DFT results

* Ti2Ta3Si4 (titanium tantalum silicide) (space group P21/c): r2SCAN absorption of a small sphere in water (400 to 700 nm) 15 μm²/μm³, absorption of a small sphere in water (700 to 1350 nm) 5.3 μm²/μm³
* Rh2ZnGa (space group Fm-3m): r2SCAN mean Bader basin volume (Rh) 16.1 Å³, mean Bader basin volume (Zn) 10.2 Å³, mean Bader basin volume (Ga) 10.9 Å³
* intermetallic Ba4Pt3 (space group I-43d): r2SCAN electrons per atom (filled shells, Ba 5p) 6.0, band centre from the Fermi level (filled shells, Ba 5p) -13.92 eV, electrons per atom (filled shells, Pt 5d) 9.5, band centre from the Fermi level (filled shells, Pt 5d) -2.65 eV
* LaNpN3 (space group Pnma): HSE06 calculated least direct gap 2.08 eV
* SmPd2As2 (samarium palladium arsenide) (space group I4/mmm): r2SCAN states at the Fermi level per eV per atom of its element (Sm 5d) 0.34, states at the Fermi level per eV per atom of its element (Pd 4d) 0.20, states at the Fermi level per eV per atom of its element (As 4s) 0.035, states at the Fermi level per eV per atom of its element (As 4p) 0.23
* Y2FeSbO7 (space group Imma): r2SCAN+U bulk over shear modulus 1.83, longitudinal sound speed 7.49 km/s, transverse sound speed 4.21 km/s, mean sound speed 4.68 km/s, Debye temperature 606 K, minimum lattice thermal conductivity 1.7 W/(m K)
* Li2PuCl6 (lithium plutonium chloride) (space group P42/mnm): r2SCAN+U field gradient Vzz (Li) 0.025 ×10²¹ V/m², field gradient's asymmetry (Li) 0.75, quadrupole coupling size (Li) 0.025 MHz, highest NQR line (Li) 0.013 MHz
* intermetallic CuZn5 (space group Cm): r2SCAN states at the Fermi level 0.18 per eV per atom
* C15 NaPt2 (space group Fd-3m): r2SCAN shear modulus 72.5 GPa, Young's modulus 185 GPa, Poisson ratio 0.28, density 13 g/cm³, hydrostatic bulk modulus 140 GPa, universal anisotropy index 0.28
* Mn2AuN (space group P21/m): r2SCAN field gradient Vzz (N) -0.53 ×10²¹ V/m², field gradient's asymmetry (N) 0.20, quadrupole coupling size (N) 0.264 MHz, highest NQR line (N) 0.211 MHz
* Ca2Ag3Zn2 (space group C2/m): r2SCAN plasma frequency 4.98 eV, rms Fermi velocity 7.07 ×10⁵ m/s, resistivity times mean free path 14.8 ×10⁻¹⁶ Ω m², lowest plasma frequency 3.86 eV, highest plasma frequency 5.46 eV, resistivity times mean free path along best axis 12.8 ×10⁻¹⁶ Ω m²
* Ba2SnIr3O12 (barium tin iridium oxide) (space group C2): r2SCAN electron density of states mass 4.7 m_e, effective density of conduction states at 300 K 2.6e+20 per cm³, distance to the next conduction band of its spin 0.04 eV, hole mass 5.5 m_e, hole density of states mass 11 m_e, effective density of valence states at 300 K 9.3e+20 per cm³
* intermetallic BaAu12Al6 (space group R-3m): r2SCAN reflectance (450 nm) 70 %, reflectance (550 nm) 76 %, reflectance (633 nm) 78 %, reflectance (650 nm) 78 %
* Ru2TiAl (space group P4/mmm): r2SCAN colour CIELAB (L*) 77, colour CIELAB (a*) -3, colour CIELAB (b*) -3, colour CIELAB (C*) 4
* FePt2O6 (iron platinum oxide) (space group P-31m): r2SCAN mean Bader charge (Fe) 1.88 e, mean Bader charge (Pt) 1.75 e, mean Bader charge (O) -0.90 e
* intermetallic TbNi4Au (space group F-43m): r2SCAN (remark: 4f moments left out) log moment slope with log volume 1.70, hydrostatic bulk modulus 160 GPa
* intermetallic Ba2Rh2Zn (space group Immm): r2SCAN interband ε2 (0.5 eV) 21, interband ε2 (0.75 eV) 22, interband ε2 (1 eV) 29, interband ε2 (1.25 eV) 26, interband ε2 (1.5 eV) 20, interband ε2 (2 eV) 14
* NaAcMo2O8 (sodium actinium molybdenum oxide) (space group I-4): r2SCAN electron mass (in the ab plane) 1.8 m_e, electron mass (along c) 26 m_e
* C12H6O2Br4 (space group C2): r2SCAN+rVV10 field gradient Vzz (O) 15.3 ×10²¹ V/m², field gradient's asymmetry (O) 0.76, quadrupole coupling size (O) 9.48 MHz, highest NQR line (O) 2.61 MHz
* LaV(PO4)2 (space group C2): r2SCAN+U shifted to the HSE06 gap refractive index at 589 nm (along b) 1.74, refractive index at 589 nm (at 33° from c) 1.76, refractive index at 589 nm (at 37° from a) 1.82
* intermetallic Pt3Au (space group R-3m): r2SCAN mean Bader charge (Pt) -0.01 e, mean Bader charge (Au) 0.04 e
* CoPt2Te6 (space group P-31m): r2SCAN+rVV10 mean Bader basin volume (Co) 12.3 Å³, mean Bader basin volume (Pt) 21.0 Å³, mean Bader basin volume (Te) 27.2 Å³
* Na3NpCl6 (sodium neptunium chloride) (space group R-3): r2SCAN+rVV10 effective density of valence states at 300 K 8.1e+20 per cm³, distance to the next valence band of its spin 0.08 eV, distance to the valence top of the other spin 2.91 eV
* intermetallic NbZn2Ga (space group P4/mmm): r2SCAN resistivity times mean free path along worst axis 18.3 ×10⁻¹⁶ Ω m²
* intermetallic YMg5Cu2 (space group Immm): r2SCAN states at the Fermi level per eV per atom of its element (Y 4d) 1.39, states at the Fermi level per eV per atom of its element (Cu 3d) 0.073
* C10H14Cl2N2O2Pd (space group P-1): r2SCAN+rVV10 electrons per atom (filled shells, N 2p) 3.3, band centre from the valence band top (filled shells, N 2p) -5.19 eV, electrons per atom (filled shells, H 1s) 0.6, band centre from the valence band top (filled shells, H 1s) -5.06 eV, electrons per atom (filled shells, Pd 4d) 8.7, band centre from the valence band top (filled shells, Pd 4d) -1.72 eV
* Sc2FeCuC (scandium iron copper carbide) (space group P4/mmm): r2SCAN states at the Fermi level per eV per atom of its element (Sc 3d) 0.38, states at the Fermi level per eV per atom of its element (Fe 3d) 0.29, states at the Fermi level per eV per atom of its element (Cu 3d) 0.065, states at the Fermi level per eV per atom of its element (C 2p) 0.039
* MgI2·8H2O (space group Cmce): HSE06 calculated least direct gap 5.12 eV, calculated band gap with spin-orbit coupling 4.81 eV, calculated least direct gap with spin-orbit coupling 4.86 eV
* C3H3F3NNaO3S (space group Pnma): r2SCAN+rVV10 energy above hull 282 meV/atom, cohesive energy 4.42 eV/atom, density 1.98 g/cm³
* koutekite (Cu5As2): r2SCAN density 8.26 g/cm³ [expt.: Cu5As2 (koutekite): density 8.48 g/cm³]
* YSc2As (space group Cmcm): r2SCAN shear modulus 46.0 GPa, Young's modulus 114 GPa, Poisson ratio 0.24, density 4.50 g/cm³, hydrostatic bulk modulus 72.0 GPa, universal anisotropy index 0.22
* half-Heusler ScAuPb: r2SCAN shifted to the HSE06 gap refractive index at long wavelengths 4.92, electronic permittivity 24.2, refractive index at 589 nm 5.11, onset of direct absorption at 1 per μm 0.59 eV, calculated onset above band gap 0.39 eV, onset of direct absorption at 10 per μm 1.11 eV